Computed values

a-HfO2/a-Al2O3 stack, O atom (bonded to 3 Al at 1.79 to 1.89 Å; 7.6 Å from the defect's centre; 2.8 Å into the amorphous Al2O3 from the interface) at interstitial H (charge -1; 2.3 Å into the amorphous HfO2 from the interface) in a stack by r2SCAN ΔSCF on HSE06 geometries (remark: atoms' shifts narrowly missed their lab check; one small model of the interface) => core-level O 1s binding-energy shift (relative to the same atom without the defect) -0.12 eV
amorphous ZrO2 on amorphous Al2O3, O atom (bonded to 2 Al at 1.73 to 1.76 Å with an angle of 115°; 3.3 Å from the defect's centre; 4.7 Å into the amorphous Al2O3 from the other interface) at an O vacancy (charge 0; 5.2 Å into the amorphous Al2O3 from the interface) in a stack by r2SCAN ΔSCF on HSE06 geometries (remark: atoms' shifts narrowly missed their lab check; one small model of the interface) => core-level O 1s binding-energy shift (relative to the same atom without the defect) -0.05 eV
interface model of orthorhombic Hf0.5Zr0.5O2(100) on a-SiO2, O atom (bonded to 1 Si at 1.63 Å, 1 Zr at 2.05 Å and 1 Hf at 2.77 Å; 4.1 Å from the defect's centre; at the interface) at an O vacancy with added 2 H (charge 0; 0.3 Å into the amorphous SiO2 from the interface) in a stack by HSE06 ΔSCF (remark: atoms' shifts narrowly missed their lab check; one small model of the interface; the alloy is an ordered stand-in; atoms move off their sites) => core-level O 1s binding-energy shift (relative to the mean line inside the orthorhombic Hf0.5Zr0.5O2 without the defect) 0.34 eV
Al2O3-covered GaN(0001), O atom (bonded to 2 Al at 1.94 to 1.96 Å and 2 Ga at 2.01 to 2.07 Å; 4.4 Å from the defect's centre; 0.8 Å into the amorphous Al2O3 from the interface at the Ga face (0001) of GaN) at an N vacancy with added 2 F (charge +1; 1.1 Å into the GaN from the interface at the Ga face (0001) of GaN) in a stack by PBEsol ΔSCF on HSE06 geometries (remark: atoms' shifts narrowly missed their lab check; one small model of the interface; the glass has partly ordered; includes a wider rearrangement of the stack) => core-level O 1s binding-energy shift (relative to the same atom without the defect) 0.47 eV, initial-state part of the O 1s shift (relative to the same atom without the defect) 0.73 eV, final-state (screening) part of the O 1s shift (relative to the same atom without the defect) -0.26 eV